## diamond (carbon), substitutional fluorine, charge 0, spin 3/2, about C3v symmetry
HSE06 results
remark: such values missed their lab check; a state with opposed spins is lower; not HSE06's ground state; not corrected for spin contamination
DSS: 2303 MHz
magnitude of the transverse zero-field splitting from dipolar spin-spin coupling alone: 0.00 MHz

## fluorinated bixbyite In2O3(111) with 3.4 F/nm², reaction In* + 3 F* + CO(g) → In vacancy + InF3(CO)(g) at a top In atom (originally bonded to 3 O and 3 F), 1.78 nm² cell
RPBE//r²SCAN+rVV10 results
remark: not checked against measurements
overall energy of reaction per atom etched: 3.57 eV

## one Li atom on a free-standing trigonal-prismatic (1H) MoSe2 monolayer lacking one Se atom in the upper face and the Se atom directly beneath it, at the transition state for passing through
r²SCAN+rVV10 results
atom-to-midplane distance of the sheet: 0.13 Å
Bader effective charge of Li, positive for electron loss: 0.79 e
Hirshfeld magnetic moment of Li: 0.03 μB
net spin magnetization: 1 μB
minimum Li–Mo distance: 2.25 Å
minimum Li–Se distance: 2.37 Å

## wurtzite-type GaN with zinc substituted on 25% and zirconium on 25% of the cation sites, stress-free, one quasi-random Ga24Zn12Zr12N48 cell, single domain
LDA results
remark: the same calculation in r2SCAN+rVV10 missed its lab check
piezoelectric modulus d33: 27.8 pm/V
piezoelectric modulus d31: -9.8 pm/V
piezoelectric modulus d15: -4.3 pm/V
thin-film piezoelectric coefficient d33,f along c, substrate-clamped: 15.46 pm/V

## PF2 adsorbed on Ni/Si-terminated NiSi(111)
rev-vdW-DF2 results
remark: this method missed its lab check
formation energy referenced to gas-phase HF, PH3 and H2: -1.58 eV

## a-HfSiO4, reaction Hf-O + H2 → Hf-H + H-O of one molecule with one Hf-O bond, at one 2.07 Å bond picked as typical, with the attacked Hf bonded to 6 O, and the leaving O to 1 Si and 2 Hf at angles of 100° and 141° to the bond
PBE0-D3(BJ) on r²SCAN+rVV10 geometries results
remark: a learned potential made the glass
computed supercell bandgap at the Γ point prior to insertion of the molecule: 6.57 eV
computed Γ-point band gap of the supercell in the pre-reaction complex: 6.59 eV

## CoF2 (space group P42/mnm)
RPBE//rev-vdW-DF2 results
remark: not checked against measurements; open d shells are described poorly without a U
ΔfH at T = 298 K, harmonic, referenced to Co(s) + F2(g) at p(F2) = 1 bar: -1.674 eV per atom

## amorphous InGaZnO4 with 6.9 OH per nm², F atom (no bond to the surface; accepting an H bond from O) of reacted NF3 (split into FNO (with O from the slab, with no bond to the surface), F (on Ga and Zn) and F (on Ga)), coverage 0.86 per nm²
PBEsol ΔSCF on r²SCAN+rVV10 geometries results
remark: not checked against measurements; one small patch, and a learned potential made the glass; the surface is metastable, as it has a lower form; other products may be lower; less sure, as electrons probably drifted into a level that the hole pulls down
F 1s CLS vs. N-bonded F in gas-phase NF3: -5.52 eV

## the reaction Ti(CH3CH(CH2)CH3)(N(CH3)2)2Cl* → Ti(N(CH3)2)2Cl* + CH3CH(CH2)CH3* on Al-terminated γ-TiAl(110)
r²SCAN+rVV10//rev-vdW-DF2 results
remark: the same calculation in rev-vdW-DF2 missed its lab check; the energy of spin polarization is rev-vdW-DF2's; the program warned about an electronic state; the slab's lower magnetic state isn't used
activation barrier relative to the adsorbed reactant: 0.57 eV

## elementary step *CO → *C + *O on Mo(110) in the presence of 7.1 preadsorbed CO per nm², 1.12 nm² cell
harmonic transition-state theory on optB88-vdW//rev-vdW-DF2 results
remark: the same calculation in rev-vdW-DF2 missed its lab check on clean surfaces' barriers; the layer rearranges into a higher form than its reference, and a lower one may exist; the barrier may be too high, as the path starts above the reactants' lowest state
lg(k_rev/s⁻¹) at 300 °C, site-normalised, unit coverages: -11.8

## wurtzite CdSe (space group P63mc), H on Se's site, with the pure elements as reservoirs
r²SCAN+rVV10 with HSE06 band edges results
remark: not checked against measurements
defect formation energy with EF halfway between the VBM and CBM: 2.40 eV
most stable charge state with the Fermi level at midgap: 1 e

## anatase titanium(IV) oxide, silver at an interstitial site
r²SCAN with HSE06 band edges results
remark: a further charge may be stable; a lower state may be missing
highest thermodynamically stable charge state: 3 e
lowest stable defect charge state: 0.00 e

## cubic beryllium telluride (BeTe) (space group F-43m), (110) antiphase boundary
LDA on r²SCAN geometries results
remark: not checked against measurements
fault energy per unit area: 1853 mJ/m²

## pseudomorphic osmium on tantalum (100)
rev-vdW-DF2 results
remark: the same calculation in r2SCAN+rVV10 missed its lab check on wetting
ΔE per atom for adding monolayer 1 from unstrained bulk metal (< 0 for wetting): -0.31 eV
differential formation energy per atom of monolayer 2 (reference: unstrained bulk metal): 1.04 eV
differential formation energy per atom of monolayer 3 (reference: unstrained bulk metal): 0.92 eV
areal energy cost of depositing the first monolayer from the bulk metal (negative if favorable): -0.46 J m⁻²
binding energy per atom of the first monolayer relative to free atoms (positive = bound): 9.02 eV
subsurface burial energy of the first monolayer, per atom (negative if burial is favored): 0.00 eV

## SnCl(OH)⁺ formation from gas-phase SnCl2(OH) (e⁻ + SnCl2(OH) → SnCl(OH)⁺ + Cl + 2e⁻)
B2GP-PLYP-D3(BJ)//ωB97X-D3(BJ) results
remark: not checked against measurements
reaction threshold energy from thermochemistry at 0 K: 11.47 eV

## cubic iridium (Ir) (space group Fm-3m), isolated 1.11 nm thick (111) slab, 5 atomic layers, with 7.8 Cl atoms/nm² adsorbed in an ordered layer on the top face, 300 K, current along [1-21]
r2SCAN results
remark: not checked against measurements; the adsorbed atoms are so close that they probably repel and overlap
conductance per unit width in the ballistic limit: 21.7 G₀/nm
specific ballistic conductance Gb/A: 1.52 ×10¹⁵ S/m²
per-area ballistic conductance ratio (G/A)/(G/A)_bulk: 0.762
electrical conductivity normalized to the bulk value for the same constant relaxation time: 0.553